formula  space group  system  functional  substitution energy E_sub [eV]
delta-Al₃Ni₂  P-3m1  Fe atom occupying a Ni lattice site, substitution level 1/18  GGA-PBEsol  1.03